We ran r²SCANh on NaGaH4 (sodium gallium hydride) (Cmcm, orthorhombic) and found that its formation energy from the elements is -0.17 eV/atom.
When Co2Al9 (P21/c, monoclinic) is calculated with r2SCAN, the formation energy from the elements is -0.28 eV/atom. Experimentally, it has a formation enthalpy of -330 kJ/mol.
When Fe2AlB2 (Cmmm) is calculated with r2SCAN, the formation energy from the elements is -0.31 eV/atom.
We ran r²SCAN+rVV10 on CuGe2Sb2 (P3m1, trigonal) and found that its formation energy from the elements is 0.04 eV/atom.
When RuV2O6 (Pc, monoclinic) is calculated with r²SCAN+U, the formation energy from the elements is -2.06 eV/atom.
When MgSO3·5H2O (P1) is calculated with r²SCANh, the formation energy from the elements is -1.30 eV/atom.
We ran r²SCAN+rVV10 on TiSiOF6 (Cc, monoclinic) and found that its formation energy from the elements is -3.46 eV/atom.
We ran r²SCAN+rVV10 on OsSb2O7 (Cc) and found that its formation energy from the elements is -1.30 eV/atom.
We ran r²SCANh on KSrTiRuO6 (F-43m, cubic) and found that its formation energy from the elements is -2.44 eV/atom.
We ran r2SCAN on Nb5Mn4Pd (C2, monoclinic) and found that its formation energy from the elements is -0.08 eV/atom.
When SrSnSe2 (P4/mmm, tetragonal) is calculated with r²SCAN+rVV10, the formation energy from the elements is -1.40 eV/atom.
We ran r2SCAN on CaPt3P2F2 (C2/m, monoclinic) and found that its formation energy from the elements is -1.83 eV/atom.
When BaSrAu2As2 (Pmma) is calculated with r²SCAN+rVV10, the formation energy from the elements is -1.06 eV/atom.
When CdTe (cadmium telluride) (P6422, hexagonal) is calculated with r²SCAN+rVV10, the formation energy from the elements is -0.45 eV/atom. In the lab, CdTe (zincblende, F-43m) shows a formation enthalpy of -22.1 kcal/mol.
We ran r²SCAN+rVV10 on Mg2MoSe3 (P1, triclinic) and found that its formation energy from the elements is -1.07 eV/atom.
We ran r2SCAN on Ti2MoN4 (Pnma, orthorhombic) and found that its formation energy from the elements is -1.33 eV/atom.
When V3Co (Fm-3m) is calculated with r2SCAN, the formation energy from the elements is -0.07 eV/atom.
We ran r²SCAN+rVV10 on PtSc2S4 (P-1, triclinic) and found that its formation energy from the elements is -1.68 eV/atom.
We ran r2SCAN on OsRe3O8 (Immm) and found that its formation energy from the elements is -1.40 eV/atom.
We ran r²SCAN+rVV10 on PdGaS3 (Pnnm, orthorhombic) and found that its formation energy from the elements is -0.55 eV/atom.
We ran r2SCAN on Au2GaSi2 (P-3m1, trigonal) and found that its formation energy from the elements is 0.03 eV/atom.
We ran r²SCAN+rVV10 on K2Pt3HfTe2S4 (C2/m) and found that its formation energy from the elements is -0.93 eV/atom.
We ran r2SCAN on InGe3N5 (P21/c) and found that its formation energy from the elements is -0.10 eV/atom.
When GaSi (R-3m, rhombohedral) is calculated with r2SCAN, the formation energy from the elements is 0.11 eV/atom.